First-principles data

1. orthorhombic Cu2GeSe3, +1% (001) biaxial strain: r2SCAN longest distance from Ge to its first shell of neighbours 2.511 Å, strain normal to the (001) plane -1.252 %
2. corundum V2O3, -2% (11-20) biaxial strain: optB88-vdW density of states within about 0.2 eV of the Fermi level 0.340 states/eV per atom, spin polarisation near the Fermi level 43.63 %, largest spin moment on one atom 1.006 μB; vs lab value: unstrained V2O3 (R-3c): ordered moment = 1.2 μB (for V)